HSE06 on r2SCAN geometries gives an In atom (with a share of the trapped electrons; neighbours O at 2.09, 2.20 and 2.22 Å; nearest metal Zn at 2.91 Å; 3.87 Å from the defect) at interstitial H (charge -1; as a hydroxyl; nearest metals Zn at 2.3 Å, Ga at 2.5 Å, Zn at 2.8 Å, Ga at 2.9 Å and Ga at 3.2 Å) in am-InGaZnO4 (remark: such values missed their lab check, which had only other elements; a learned potential made the glass; it may ionize in a larger cell; metals trap two of the electrons, and in HSE06 such forms are almost never as stable as charge +1; includes a lasting rearrangement of the glass) an indium-115 quadrupolar coupling C_Q of 259 MHz and an EFG asymmetry parameter η of 0.28.